## AuInBiAs (P-3m1, No. 164)
optB86b-vdW results
V/N: 34.1 Å3/atom

## CsTiMoO4(AsO4) (P-1, No. 2)
r²SCAN results
V/N: 17.7 Å3/atom